Calculated properties

Crystal; Symmetry; System; Theory; Remark; Result
CsSbS2; C2/c; -; r²SCAN; -; ion-clamped dielectric constant (r²SCAN) 4.51
Pb10Hf3Sn7O30; R3; -; r²SCAN+rVV10 with the gap of HSE06, with independent particles; -; "film extinction coefficient at 193 nm 1.19; film refractive index at 193 nm 2.21"
Au4Sn; R-3m; -; vdW-DF-cx; -; E_form -0.02 eV atom⁻¹
Sc2BiSe; P63/mmc; -; r²SCAN; -; "ρ_calc 6.65 g cm⁻³; E_hull (compound itself excluded from the hull) 28 meV per atom; cohesive energy 4.53 eV atom⁻¹; Fermi-level density of states 0.64 per eV per atom"
Sr3Hg3Sb4; P21/m; -; HSE06; -; calculated band gap 0.00 eV
MgAl2SiO6; R3; -; r²SCAN; -; E_form -3.08 eV atom⁻¹
HfP2O7; P21/c; -; HSEsol; -; E_form -2.87 eV atom⁻¹
Tm2CdO2Cl4; P-3m1; -; r²SCAN+D4; -; average volume per atom 20.5 Å³ per atom
Mg3Zn5O8; Pmn21; -; HSE06; -; E_form -1.97 eV atom⁻¹
TiNbB4; P6/mmm; -; r²SCAN; -; ρ_ph(300 K) along the best-conducting direction (r2SCAN) 6.36 μΩ·cm
HfTa2; P-3m1; -; r²SCAN+D4; -; E_form 0.09 eV atom⁻¹
Nb3VO5; P21/m; -; r²SCAN+U; -; "maximum on-site magnetic moment 2.06 μ_B; spontaneous magnetization 0.00 T; magnitude of the spin polarisation of the Fermi-level density of states 0.00 %; energy of the lowest non-ferromagnetic order relative to the ferromagnetic state -138 meV per magnetic atom"
Cs4SnO4; P21/c; -; r²SCAN; -; "shear modulus G 9 GPa; Young's modulus (Y) 25 GPa"
ZnGaF5; P-1; -; r²SCAN; -; magnetic moment per atom 0.00 μB/atom
RbB2PO6; I-42d; temperature: 300; r²SCAN; -; phonon thermal conductivity along the c axis at 300 K from r2SCAN Boltzmann transport calculations 2.19 W/m-K
Li16Cu32GaGe3Si12; Fmmm; -; r²SCAN; -; "ρ_calc 6.10 g cm⁻³; E_hull (compound itself excluded from the hull) 27 meV per atom; cohesive energy 3.65 eV atom⁻¹; Fermi-level density of states 0.23 per eV per atom"
TaPdPt2; I4/mmm; (114) facet; r²SCAN; -; surface energy γ 2.37 J/m^2
GaAl7Te12; Pm; -; r²SCAN+rVV10 with independent particles and HSE06's gap, where absorption reaches 1 per μm; by direct transitions alone, 0.32 eV above the indirect gap; optical absorption edge taken at α = 1 μm⁻¹ 1.69 eV
Mg5SiSb2; R-3m; -; r²SCAN+rVV10; -; calculated band gap 0.60 eV
Cu3CoAl2O6; C2/m; -; r²SCAN; -; "ρ_calc 5.62 g cm⁻³; E_hull (compound itself excluded from the hull) -4 meV per atom; cohesive energy 5.29 eV atom⁻¹"
PbCO3; R32; -; rev-vdW-DF2; -; magnetic moment per atom 0.00 μB/atom
Hf3Te4; P63/m; -; r²SCAN+rVV10; -; average volume per atom 28.8 Å³ per atom
Li3Zr4Ni4In3Pb; R3m; temperature: 300, bands: hse06, carriers: electrons, doping: 19; phonons at Γ and the response to a field (r²SCAN); -; "DC dielectric constant specified in the AMSET settings 31.6; effective PO phonon energy ħω_PO 28 meV"
Ni3ZnN; P63/mmc; -; r²SCAN; -; average volume per atom 10.4 Å³ per atom